Computed values

According to r2SCAN ΔSCF on r2SCAN+rVV10 geometries, an F atom (bonded to 2 Hf of the surface; F-surface Hf 2.08 to 2.16 Å) of reacted hexafluorobutadiene (split into C4F4 (on Hf and O) and 2 × F (on Hf)) on bare monoclinic HfO2(001) (coverage 0.95 per nm²) (remark: not checked against measurements; the surface is metastable, as it has a lower form; other products may be lower) has a gas-phase-referenced F 1s CLS (C₄F₆, F bonded to C, F–C 1.31 Å) of -4.54 eV, an initial-state part of the F 1s shift (relative to F bonded to C in gaseous C4F6, F-C 1.31 Å) of -2.63 eV and a final-state (screening) part of the F 1s shift (relative to F bonded to C in gaseous C4F6, F-C 1.31 Å) of -1.91 eV.

According to RPBE on rescaled r2SCAN geometries, the Mn-P complex formed by replacing two Cu atoms with one Mn and one P in copper in Fm3̄m, No. 225 (108 atoms in the defect-free supercell) (remark: not checked against measurements; only an order of magnitude, with no vibrational entropy) has an equilibrium log₁₀[c_pair/(c1 c2)] in dilute solution at 100 °C (c1 and c2 for unpaired atoms, all concentrations per host atom) of 2.5 and an equilibrium log₁₀[c_pair/(c1 c2)] in dilute solution at 400 °C (c1 and c2 for unpaired atoms, all concentrations per host atom) of 2.0.

According to PBEsol ΔSCF on r2SCAN geometries, a complex of substitutional Be on the Ga site and substitutional In on the Ga site in gallium(III) nitride (charge -1, atom: Be with 4 N at 1.78 to 1.85 Å, part of the defect) (remark: such values missed their lab check, which had only other elements) has a Be 1s core-level binding energy shift relative to substitutional Be on the Ga site in charge state -1 of -0.08 eV.

According to r2SCAN with HSE06 band edges + a hydrogenic model with r2SCAN's band mass, substitutional Se on the N site in anosovite-type tantalum(V) nitride (8f Wyckoff site, 3 Ta neighbours at a mean 2.01 Å, Δμ_Se = -0.68 eV, Δμ_N = -1.02 eV) (remark: not checked against measurements) has a formation energy in the 0 charge state with the Fermi level at the valence band maximum of 2.67 eV.

At the optB88-vdW//rev-vdW-DF2 level, the reaction MoH2(EtCp)2* → MoH2(cyclo[C(CH2CH2)CHCHCHCH])(EtCp)* + H* on Mo(110) precovered with 1.7 (EtCp) per nm² (1.75 nm² of surface per periodic cell) (remark: the same calculation in rev-vdW-DF2 missed its lab check on clean surfaces' barriers; an adsorbate's ring lies on the surface, and has nearly left its metal) shows an activation energy from the adsorbed reactant of 1.33 eV.

According to PBE0-D3(BJ)/SMD//B3LYP-D4, Si-H bond breaking of SiH₂(GeH₃)-H, modeling SiGe, by water with the help of NH₃ in aqueous medium (3 additional explicit water molecules, 1 M etchant, associative mechanism) (remark: this method missed its lab check; the change with temperature is unreliable) has a decadic logarithm of the Eyring–Polanyi rate per bond in s⁻¹ at 80 °C with etchant at 1 mol dm⁻³ of -1.2.

At the DD-PBE0 on HSE06 geometries level, substitutional Co on the Hf site in ordered Hf₀.₅Zr₀.₅O₂ in Pc, No. 7 (polar orthorhombic phase, Hf and Zr in alternate (001) planes, charge +1, spin 1, about C1 symmetry, nucleus: Hf with 7 O at 2.01 to 2.55 Å, 4.09 Å from the atom with the most spin) (remark: hardly checked against measurements for such a metal; a lower, rearranged state exists; the ground state is unsure; the isotropic part lacks core polarization) shows a ¹⁷⁷Hf isotropic hyperfine parameter a_iso of -3.27 MHz and an axial part (A∥ − A_iso)/2 of the ¹⁷⁷Hf hyperfine tensor of -0.14 MHz.

At the hybrid DFT (HSE06) level, N on O's site near the interface of amorphous Al2O3 on amorphous InGaZnO4 (0.4 Å into the amorphous Al2O3 from interface 2, at a site bonded to 2 Al + 2 In, Fermi level at the VBM of amorphous InGaZnO4, against N2 molecules and O2 molecules) (remark: one site in one model; not checked against measurements) shows a formation energy of the defect with charge q = 0 of 5.23 eV and a formation energy of the defect with charge q = -1 of 6.95 eV.

At the PBEsol on HSE06 geometries level, substitutional Ta on the Zr site in baddeleyite (zirconium dioxide) (charge 0, spin 1/2, about C1 symmetry, nucleus: Zr with 7 O at 2.05 to 2.28 Å, 3.44 Å from the atom with the most spin) shows a spin-up minus spin-down electron count in the atom's Voronoi cell of 0.021 electrons.

According to G0W0@ωB97X-D3(BJ)//ωB97X-D3(BJ), gaseous Mo(CO)5(SMe2) (name: pentacarbonyl(dimethyl sulfide)molybdenum) (remark: not checked against measurements) has a negative of the energy of occupied level 13 relative to vacuum, counted from the highest, degenerate levels grouped of 15.7 eV, a negative of the energy of occupied level 14 relative to vacuum, counted from the highest, degenerate levels grouped of 15.8 eV, a negative of the energy of occupied level 15 relative to vacuum, counted from the highest, degenerate levels grouped of 16.1 eV, a negative of the energy of occupied level 16 relative to vacuum, counted from the highest, degenerate levels grouped of 16.3 eV, a negative of the energy of occupied level 17 relative to vacuum, counted from the highest, degenerate levels grouped of 17.9 eV and a negative of the energy of occupied level 18 relative to vacuum, counted from the highest, degenerate levels grouped of 18.5 eV.

At the hybrid DFT (HSE06) level, an oxygen–silicon divacancy in quartz (silicon dioxide) in P3₂21, No. 154 (most stable configuration of each charge state) (remark: depends on the cell's size; not checked against measurements) shows a lowest eigenvalue of the elastic dipole tensor in charge state 0 (positive for lattice expansion) of -33.7 eV, a middle principal value of the elastic dipole tensor Pij at q = 0 (positive = expands the crystal) of -9.2 eV and a maximum eigenvalue of the elastic dipole tensor Pij for q = 0 (positive = expansive) of 15.7 eV.

At the r2SCAN+rVV10 level, the reaction Si-H* + PO(OMe)3 → Si-PO(OMe)2* + MeOH (ligand exchange on a hydrogen-ended surface) on Si(100)-2×1 fully terminated by H–Si–Si–H dimers (calculated in a cell of 1.18 square nanometers) shows a zero-point vibrational energy (ZPVE) correction to the barrier from the adsorbed state of -0.02 eV, a ZPE(TS) − ZPE(separated reactants) of -0.01 eV, a ΔZPE of adsorption prior to reaction of 0.01 eV and a vibrational zero-point energy of the separated products relative to the separated reactants of 0.01 eV.

According to PBEsol ΔSCF on r2SCAN+rVV10 geometries, a surface N atom (bonded to H and Si, and to Sb of the adsorbate; accepting an H bond from N, donating an H bond to N; level with the adsorbate-free surface's top heavy atom) beside the adsorbed product of the step N-H* + Sb(OEt)3 → N-Sb(OEt)2* + EtOH on β-Si₃N₄ (0001) with surface densities of 6.0 nm⁻² for NH₂ and 6.0 nm⁻² for NH (adsorbate coverage of 0.67 per nm²) (remark: its lab check passed, but had no case like this; the product may have lower forms; less sure, as electrons probably drifted into a level that the hole pulls down) has a BE(N 1s) relative to E_vac of the surface prior to adsorption (single-line experimental calibration) of 401.36 eV and a N 1s relative binding energy (substrate line set to zero) of 0.81 eV.

At the ωB97M-V//ωB97X-D3(BJ) level, the gas-phase reaction Rh(hfac)(CO)₂ + HCl → RhCl(CO)₂ + Hhfac (Hhfac: hexafluoroacetylacetone (enol), hfac: hexafluoroacetylacetonate) shows an Eckart tunneling correction factor for the highest transition state at 100 °C of 1, an Eckart tunneling correction factor for the highest transition state at 200 °C of 1, an Eckart tunneling correction factor for the highest transition state at 300 °C of 1 and an Eckart tunneling correction factor for the highest transition state at 400 °C of 1.

According to r2SCAN with semicore states, a Ga atom (bonded to 4 O at 1.82 to 1.90 Å) in amorphous indium gallium zinc oxide with an atomic ratio of In:Ga:Zn = 3:2:1 (quenched, defect-free, sample ID 8) (remark: such values missed their lab check; a learned potential made the glass) has a C_Q(⁷¹Ga) of 23.0 MHz.

At the r2SCAN-D4/SMD//B3LYP-D4 level, Si(OH)₃–CH₃ + OH⁻(aq) (Si–C cleavage, low-k SiCOH cluster model) (2 additional explicit water molecules, 1 M etchant, associative mechanism) (remark: this method missed its lab check) shows a Gibbs free energy of the reactant complex relative to the separated reactants at 25 °C of -13.9 kJ mol⁻¹, a ΔG‡(TS1) vs. separated reactants (Si–O formation, 25 °C) of 36.9 kJ mol⁻¹, a ΔG of the adduct intermediate with respect to the separate reactants at 25 °C of 27.6 kJ mol⁻¹, a Gibbs energy of the Si–C cleavage/H-transfer transition state (TS2) at 25 °C measured from the reactants at infinite separation of 113.0 kJ mol⁻¹ and a Gibbs energy ΔG of the post-reactive complex relative to the reactants at infinite separation (25 °C) of -104.2 kJ mol⁻¹.

According to r2SCAN+rVV10, the band of the bend of OH bonded to three La (mixed with the bend of OH bonded to Hf and two La; the 2nd highest in wavenumber of 4 such; 2 modes per cell) at the reacting site before the step O-H* + O-HfCl3* → (O)2HfCl2* + HCl (earlier: HfCl4 binds at O-H and loses Cl as HCl) on (0001)-oriented hexagonal La₂O₃ with a hydroxylated surface (OH coverage: 10.0 nm⁻²) (cell covering 1.2 square nanometres) (remark: such values missed their lab check in r2SCAN+rVV10; one of several forms of this termination) has a lowest harmonic frequency in the band of 615 1/cm and a harmonic frequency ω of the band's highest-frequency mode of 630 1/cm.

At the LAK on r2SCAN geometries level, an O atom (bonded to 2 Ga and 1 Zn at 1.85 to 2.07 Å) in amorphous indium gallium zinc oxide with an atomic ratio of In:Ga:Zn = 1:2:1 (quenched, defect-free, sample ID 6) (remark: such values missed their lab check; a learned potential made the glass) shows a ¹⁷O quadrupolar coupling constant C_Q of 4.16 MHz.

At the PBEsol + harmonic transition-state theory on rescaled r2SCAN geometries and vibrations level, Cl migration by the interstitial mechanism in RuO2 in P42/mnm (at rest Cl takes a site of O and pushes that atom out, in the fastest direction, along [001], under 1 bar of Cl2, as if the solution stayed dilute and no compound formed) (remark: not checked against measurements; run without spin, though r2SCAN would give the crystal moments; one saddle of the network is mostly a move of host atoms, with an assumed prefactor; an unconverged hop may be higher; reaching this path from the most stable site may cost more) shows a base-10 logarithm of the permeability in atoms per meter per second at 100 °C of -58.6, a base-10 logarithm of the permeability in atoms per meter per second at 400 °C of -24.8 and a base-10 logarithm of the permeability in atoms per meter per second at 800 °C of -9.0.

At the RPBE//r2SCAN+rVV10 level, the reaction Al* + 3 F* + THF(g) → Al vacancy + AlF3(THF)(g) at a top Al atom (originally bonded to 3 F and 3 O) on (0001) surface of fluorinated α-Al₂O₃, 10.2 F atoms/nm² (on a reconstructed surface, cell area 1.37 nm²) (remark: not checked against measurements; the surface has many rebuilt forms, and lower ones may exist) shows a ΔE_overall per atom removed of 1.54 eV.

According to ωB97M-V/SMD//B3LYP-D4 with no outer waters, aqueous [Zr(C2H4NO2)(OH)2(H2O)3]⁺ (pentagonal bipyramidal, singlet, ligand bound by 1 amine N and 1 carboxyl O; ligand, in any protonation state: glycinate) has a Zr–ligand Wiberg bond order (carboxyl O donor) of 0.53, a Zr–N(amine) Wiberg bond index of 0.39, a Zr–hydroxido Wiberg BO of 0.88, a lowest Zr–OH2 Wiberg bond index of 0.30 and a largest Wiberg index between zirconium and any aqua ligand of 0.35.

According to DFT (r2SCAN), an H atom (of a hydroxyl; nearest O at 0.969 and 2.12 Å; its O has Zn at 1.98 Å (which has 4 O), In at 2.23 Å (6 O), In at 2.27 Å (6 O)) at an O vacancy holding two H (charge +2; as one H on metal and a hydroxyl; the missing O was bonded to 3 In and 1 Zn; nearest metals In at 2.1 Å, In at 2.1 Å, In at 2.6 Å, Zn at 2.9 Å and In at 3.2 Å) in amorphous ternary oxide containing indium and zinc in a mole ratio of 2 to 1 (remark: such values missed their lab check, which had only other elements; a learned potential made the glass) has a ²H QCC (C_Q) of 0.290 MHz and an asymmetry ηQ of the quadrupole coupling tensor of 0.04.

At the rev-vdW-DF2 level, NiCl₂* → NiCl* + Cl* on Ni-precovered Ni/Si-terminated NiSi(111) (7.8 Ni/nm²) (1.16 nm² of surface per periodic cell) (remark: this method missed its lab check on clean surfaces' barriers; the barrier may be too high, as the path starts above the reactants' lowest state; the saddle has no imaginary mode on a rigid slab; the clean surface's value is doubtful) shows an ETS(covered) − ETS(clean), both relative to the gas phase of -0.27 eV.

According to HSE06 (partly with r2SCAN force constants) + T-matrix and Boltzmann transport, substitutional Sr on the Si site in zinc blende Ge₀.₅Si₀.₅ (ordered model, charge state 0, off-center Sr after relaxation, akin to a vacancy–interstitial complex, defect density 1e20 cm^-3) (remark: the same calculation in r2SCAN missed its lab check; rough, as its electronic state depends on the k-points; the real, disordered material conducts heat much less well; rough, as an atom is too loosely held to be harmonic) has a phonon thermal conductivity at 200 K of 35.3 W m⁻¹ K⁻¹, a phonon thermal conductivity at 400 K of 23.1 W m⁻¹ K⁻¹ and a phonon thermal conductivity at 600 K of 18.6 W m⁻¹ K⁻¹.